Compound, Symmetry, Theory, Static k value
AuGaSe2, "P4_2/m, No. 84", DFT-PBEsol, 7.1